Compound  Symmetry  Case  Functional  Remark  Result
Si(110), with one H on each top Si atom  -  etch step (*Si)SiCl3 → *SiCl + SiCl2(g) (SiCl2 leaving; once the site has reacted with 2 HCl), 1.25 nm² cell  r2SCAN+rVV10  other bonds change too  change in surface-normal dipole per cell at the TS vs. the pre-reaction surface (outward positive) 0.22 e Å; charge q on the reacting Cl at the TS geometry by Hirshfeld partitioning 0.03 e
a shorted capacitor of wurtzite Al0.67Sc0.33N (0001) between Pt(111) electrodes  -  8 cation planes thick, ordered alloy with zigzag chains of the rarer cation, fcc Pt strained to fit the film, abrupt single-domain model, with 1 N removed and 1 O added for each outermost cation at its top interface, polarized away from the top interface  r2SCAN+rVV10  not checked against measurements  zero-field out-of-plane polarisation of the structure at the film centre, referenced to the layered hexagonal structure 109.2 μC cm⁻²; electric displacement field at the center of the film 110.4 μC cm⁻²; out-of-plane strain εzz in the middle of the film (vs. bulk at the same in-plane lattice constants) 0.2 %; average out-of-plane polar off-centering of cations relative to anions in the bulk 0.50 angstrom
bare Co(0001) surface  -  ordered monolayer of the carboxylic acid C7HF5O2 (R-COOH → RCOO* + ½ H2, R = pentafluorophenyl), 3.81 molecules/nm², 2 per cell  rev-vdW-DF2  this kind of calculation missed its lab check  z_max(molecules) − z_max(uncoated surface), excluding H atoms 8.3 angstrom
ZrSiO₄  I4₁/amd  La_Zr, charge 0, spin 1/2, about C1 symmetry, nucleus: Si with 4 O at 1.61 to 1.66 Å, 2.86 Å from the atom with the most spin  r2SCAN on HSE06 geometries  the defect's images may have set the spin's place  Voronoi atomic spin population ρ -0.004 electrons
gas-phase ion-pair formation e⁻ + SnH(NMe2)2 → SnH(NMe2)⁻ + NMe2⁺ (rearranged) + e⁻  -  -  B2GP-PLYP-D3(BJ)//ωB97X-D3(BJ)  not checked against measurements  Eth (thermochemical, 0 K) 6.18 eV
the reaction Rh(acac)3(g) + 69/2 O3(g) → Rh(s) + 15 CO2(g) + 69/2 O2(g) + 21/2 H2O(g)  -  acac: acetylacetonate  r2SCAN+rVV10//rev-vdW-DF2  this method missed its lab check, putting depositions too far uphill  ΔE_rxn (electronic) -131.74 eV; free energy change of the reaction at 200 °C, 1 bar of each gas -148.32 eV; free energy change of the reaction at 300 °C, 1 bar of each gas -151.86 eV; free energy change of the reaction at 400 °C, 1 bar of each gas -155.31 eV
clean (001) surface of Si₀.₂₅Ge₀.₇₅, 2×1-reconstructed  -  band of the Si-Si stretch of SiH2 bonded to C and Si (mixed with the motion of the slab's own bonds; one mode per cell) at the reacting site after the step SiH3CH3(g) → SiH2CH3* + H* (at the two atoms of one dimer (bare Si and bare Si)), A_cell = 2.5 nm²  r2SCAN+rVV10  the product may have lower forms  band position (harmonic approximation) 464 cm^-1
AlHMe2 adsorbed on bare monoclinic ZrO2(-111)  -  coverage 0.75 per nm², intact  RPBE-D3//r2SCAN+rVV10  not checked against measurements; counts from the monomer, though the vapour can be largely dimers  E_ads (negative for stable adsorption) -2.21 eV
uncoated rutile-phase GeO₂(110)  -  ordered monolayer of the phosphonic acid C12H27O3P (R-PO(OH)2 → RPO3H* + H*, R = dodecyl, H* on a surface anion), 4.2 molecules/nm², 3 per cell  BEEF-vdW on rev-vdW-DF2 geometries  not checked against measurements; sensitive to the slab's thickness; not every molecule is bonded to the surface; a proton has passed between the heads, so the equation gives their average form  reaction energy per molecule relative to the uncoated surface and gas-phase molecules (negative = favorable) -2.51 eV
ordered Mg₀.₁₂₅Zn₀.₈₇₅Se  F4̄3m  C_Zn, ordered-alloy host, defect on the 24g position with 4 Se neighbours (mean distance 2.46 Å), pure elements as chemical-potential references, Δμ = 0  rev-vdW-DF2 with HSE06 band edges  not checked against measurements  formation energy (EF = Eg/2) 6.09 eV; defect charge state q (EF at midgap) 0.00 e
additional F atom in a-W₄N  -  saddle point that sets the percolation threshold energy in one cell, nearby W at 2.03, 2.05 and 2.38 Å, not ZPE-corrected  r2SCAN  not checked against measurements; the glass itself settled at a site, which makes this unsure; a most stable site has a host atom moved to another place, and a lower one may have been missed; for H in metallic glasses such barriers are mostly above the measured ones; a learned potential made the glass  activation energy for diffusion Qd 2.27 eV
pristine GaN(101̄0)  -  ordered monolayer of the phosphonic acid C6H2F5O3P (R-PO(OH)2 → RPO3H* + H*, R = pentafluorophenyl, H* on a surface anion)  rev-vdW-DF2  this kind of calculation missed its lab check; at one density or more, protons moved, so the layer isn't quite the equation's product  SAM packing density with the lowest energy per adsorbate (2.43 vs 3.04 vs 4.06) 3.04 molecules/nm²